Computed values

- α-cristobalite SiO2(101) with 4.9 NH2 per nm², band of the C-H stretch of CH3 bonded to N (mixed with the antisymmetric C-H stretch of CH3 bonded to C; the higher in wavenumber of 2 such; 2 modes per cell) at the reacting site after the step N-H* + Hf(NEtMe)4 → N-Hf(NEtMe)3* + HNEtMe, 1.6 nm² cell: r²SCAN+rVV10 (remark: such values missed their lab check in r2SCAN+rVV10; one of several forms of this termination; the product may have lower forms) intensity-weighted average harmonic wavenumber 3083 cm-1, anharmonic vibrational frequency in the Morse approximation 2954 cm-1, harmonic band position after H → D exchange 2278 cm-1
- a free-standing (111) film of 5 cation layers cut from cubic (Fm-3m) HfO2, at -3% biaxial strain, bare, held to its symmetry: one-shot HSE06 on r²SCAN+rVV10 orbitals and geometries (remark: not checked against measurements; keeps its phase only while its symmetry is held; the k-mesh can miss a band edge) EA (bulk band edge, mean of both faces) 2.63 eV
- P at the coincidence interface of Rh(111) with O-terminated α-quartz SiO2(0001), most stable interstitial site, one solute atom per 0.81 nm², matched at 13:4 surface cells, rotated by 13.9°, SiO2 strained by -1.5% and -1.5%: r2SCAN (remark: not checked against measurements; an idealized interface, with no sites tried inside the SiO2; an atom of the other material was displaced) segregation energy relative to a substitutional site in bulk Rh (negative = favorable segregation) -1.82 eV
- one Ga atom on free-standing monolayer 1T-PtSe2 with one Se vacancy in the upper face, at the transition state for passing through: r²SCAN+rVV10 distortion energy of the sheet 2.21 eV
- gas-phase DEA reaction MgFCl + e⁻ → MgCl⁻ + F: CCSD(T)//ωB97X-D3(BJ) (remark: not checked against measurements) thermodynamic threshold (T = 0 K) 4.46 eV
- WF5 + SiH3F abstraction channel of the gas-phase WF6 + SiH3 reaction: transition-state theory with Eckart tunneling on PW6B95-D3(BJ)//ωB97X-D3(BJ) (remark: not checked against measurements; strong spin-orbit coupling is left out) decadic logarithm of the reaction rate constant in cm³ per molecule per second at 100 °C in the high-pressure limit -15.0, decadic logarithm of the reaction rate constant in cm³ per molecule per second at 200 °C in the high-pressure limit -14.5, decadic logarithm of the reaction rate constant in cm³ per molecule per second at 300 °C in the high-pressure limit -14.1, decadic logarithm of the reaction rate constant in cm³ per molecule per second at 400 °C in the high-pressure limit -13.8
- AlN(0001) face with θ_NH2 = 3/4 and θ_NH3 = 1/4 on the topmost Al sites, etch step *Al + *NH2 + HF(g) + H2O(g) → *Al-F + H2O(g) + NH3(g) (HF turning NH2 into NH3, with H2O as the proton's relay), in-plane cell area of 1.00 nm²: r²SCAN+rVV10 (remark: not checked against measurements; includes a rearrangement after desorption; the polar slab has an unscreened field) ΔE for desorbing both volatile reaction products -1.85 eV
- dissociative (e,2e) ionization of gas-phase WCl5(C2H4) to C2H4⁺ and neutral WCl5: ωB97M-V//ωB97X-D3(BJ) (remark: not checked against measurements) thermodynamic threshold (T = 0 K) 10.57 eV
- reaction SiHOC(CH3)(CHC(CH3)(O))* → acac* + SiH* on Ni/Si-terminated NiSi(010) (axes b < a < c), acac: acetylacetonate: rev-vdW-DF2 O-Si separation at the saddle point for the dissociating bond 2.32 Å, imaginary frequency of the transition state (magnitude, rigid slab) 59 cm-1, q_ads(TS), net Bader charge -1.78 e, zero-point energy correction to the forward activation energy -0.02 eV
- beta-Si3N4 (No. 176), iron in an interstitial position (Fe_i), charge -2, spin 1, about Cs symmetry, nucleus: N with 4 Si at 1.80 to 1.89 Å, 2.78 Å from the atom with the most spin: PBEsol on HSE06 geometries (remark: the sign means little, as η is near 1) quadrupolar coupling constant CQ for nitrogen-14 -1.17 MHz
- fcc Ir(111) / 1 atomic plane of hcp Ru(0001) / fcc Ir(111) junction, listed from the bottom up, strained by up to 0.4%, close-packed rows parallel, the two leads twinned: LAK + Landauer transport (remark: the same calculation in r2SCAN missed its lab check on sharp joins of pure metals; an idealized interface) specific resistance (resistance × area) 0.211 fΩ m², mean electron reflection probability 28.3 %, Landauer conductance divided by cross-sectional area 1.341 ×10¹⁵ S/m²
- isolated neutral Be–Sc atom pair, lowest-energy state found, with respect to the isolated atoms: scalar-relativistic ωB97M-V (remark: not checked against measurements) two-body interaction energy at 2.2 Å separation 0.407 eV
- Ni_3/CH3–Si(111) (one CH3 on each top-layer Si atom), non-reacted adsorption configuration: rev-vdW-DF2 (remark: the same calculation in r2SCAN+rVV10 missed its lab check; an atom lies within the surface; may include a change of the surface itself; the flat form isn't level) energy of the heaped or upright form less the flat-lying form 1.50 eV
- amorphous In-Ga-Zn oxide (In:Ga:Zn = 5:1:3), O atom (bonded to 4 In; 3.91 Å from the defect) at an O vacancy holding one H (charge +1; as H on metal; the missing O was bonded to 3 In and 1 Ga; nearest metals Ga at 1.8 Å, In at 2.2 Å, In at 2.3 Å, In at 2.3 Å and In at 3.4 Å): LAK on r²SCAN geometries (remark: such values missed their lab check; a learned potential made the glass) ¹⁷O C_Q 2.54 MHz
- O-vacancy defect in a-In-Ga-Zn-O of metal composition In:Ga:Zn = 4:1:1 (atomic), 174-atom supercell, sample 7: DD-PBE0 (remark: a learned potential made the glass; not checked against measurements) percolation threshold energy for long-range hopping above the most stable site, charge state +2 1.45 eV
- amorphous multicomponent oxide with In, Ga and Zn cations in a mole ratio of 10:1:1, Ga atom (with a share of the trapped electrons; neighbours O at 1.84, 1.85 and 1.94 Å; nearest metal In at 2.81 Å; 2.66 Å from the defect) at interstitial H (charge -1; as a hydroxyl; nearest metals In at 2.6 Å, Ga at 2.7 Å, In at 2.7 Å, In at 2.7 Å and In at 2.8 Å): HSE06 on r²SCAN geometries (remark: such values missed their lab check; a learned potential made the glass; it may ionize in a larger cell; metals trap two of the electrons, and in HSE06 such forms are almost never as stable as charge +1) ⁷¹Ga quadrupolar coupling constant C_Q -18.4 MHz, electric-field-gradient (EFG) asymmetry η 0.69